Calculated properties

Within RPBE, an ordered alloy with Hf substituting for 1 of 16 Ru atoms in elemental ruthenium (Ru) (space group P6₃/mmc, no. 194) (P6̄m2 Ru₁₅Hf simulation cell, zero net charge) is found to have a mean lattice parameter ⟨a⟩ (host-cell basis) of 2.755 Å and an average c-axis length normalized to the host unit cell of 4.372 Å.

Within LAK on r2SCAN geometries, a Ga atom (bonded to 4 O and 1 H; to 5 O without the defect; 1.74 Å from the defect) at an O vacancy holding two H (charge 0; as two H on metals; the missing O was bonded to 3 Ga; nearest metals Ga at 1.6 Å, Ga at 2.0 Å, Ga at 2.1 Å, Ga at 3.0 Å and Ga at 3.6 Å) in amorphous Ga2O3 (remark: such values missed their lab check; a learned potential made the glass) is found to have a nuclear quadrupole coupling constant C_Q of ⁷¹Ga of -8.5 MHz.

The reaction AsH2C(CH3)3(g) → AsHC(CH3)3* + H* (dissociative adsorption; AsHC(CH3)3 goes to the Ga atom and H to the Sb atom) at two bonded surface atoms (bare Ga and bare Sb) on clean GaSb(110) surface (periodic surface cell, 1.58 nm²) was studied in rev-vdW-DF2//r2SCAN+rVV10 (remark: not checked against measurements), where its adsorption energy before reaction (negative if bound) equals -0.77 eV and its E(product) − E(separated reactants) equals -0.51 eV.

Within DFT-PBEsol, monolayer GeSe in the SnS structure (at +1% biaxial strain, in a form that is relaxed from a start with the two planes slid opposite ways, and the metals close together between the chalcogens, on the polar form's lattice) (remark: not checked against measurements; the gap closes, so it's sensitive to the k-mesh) is found to have an energy relative to the polar phase of 118.86 meV per 4-atom cell.

an intermediate of the gas-phase ligand exchange WH3(O)Cl + BH3 → WH4(O) + BH2Cl (singlet, with both the old and the new bonds) was studied in PW6B95-D3(BJ)//ωB97X-D3(BJ) (remark: not checked against measurements), where its enthalpy at 298 K with respect to the infinitely separated reactants equals -104.3 kJ mol⁻¹.

The band of the bend of SiH bonded to two Ge and Si (2 modes per cell) at the reacting site after the step GeH4(g) → GeH3* + H* (at the two atoms of one dimer (bare Si and bare Si)) on clean Si₀.₂₅Ge₀.₇₅(001)-2×1 (supercell cross-section 2.5 nm²) was studied in rev-vdW-DF2 (remark: not checked against measurements; the product may have lower forms), where its IIR per cell (E ⊥ surface) equals 0.3 km/mol.

Within DFT (r2SCAN), a nearest-neighbor C(N)–B(Al) pair in aluminium nitride (AlN) (charge +2, Cs symmetry, local vibrational mode: the 2nd highest of 2) is found to have a KE(defect B)/KE(mode) of 0.55, a KE(N)/KE(mode) for N at 1.51 Å from defect B (higher ratio of 2 such atoms) of 0.18, a kinetic energy distribution (KED) fraction for the more weakly contributing of 2 N atoms located 1.51 Å from the defect B of 0.16 and an inclination to the c axis of the motion of the boron atom in the defect of 90 deg.

Within DD-PBE0 on HSE06 geometries, a nearest-neighbor Nb(Zr)–F(O) pair in monoclinic zirconium(IV) oxide (space group P2₁/c, no. 14) (charge 0, spin 1, on the O site with 3 Zr at a mean 2.09 Å, about C1 symmetry, nucleus: F with 2 Zr at 2.15 to 2.26 Å and 1 Nb at 2.22 Å, part of the defect, 2.22 Å from the atom with the most spin) is found to have an isotropic ¹⁹F hyperfine coupling constant of -0.99 MHz, an axial component b of the fluorine-19 hyperfine interaction (A∥ = a_iso + 2b) of 10.4 MHz and a Voronoi spin population of the atom of 0.057 electrons.